Computed values

Crystal & System & Method & Remark & Initial-state Zn 1s core-level binding energy shift relative to the Zn average in the defect-free film [eV] & Zn 1s binding energy shift without final-state effects, relative to the same atom in the absence of the defect [eV] \\
\hline
low-density amorphous structure of InGaZnO$_{4}$ at 5.24 grams per cubic centimetre & Zn atom (bonded to 4 O; to 3 O without the defect; 2.74 Å from the defect) at interstitial H (charge +1; as a hydroxyl; nearest metals In at 2.6 Å, In at 2.7 Å, In at 2.7 Å, Zn at 2.7 Å and Zn at 3.6 Å) & r2SCAN meta-GGA & not checked against measurements; a learned potential made the glass; without the cell's charged background, about 0.2 eV higher per unit of positive charge; with the core hole its sign may differ & 0.45 & 0.12 \\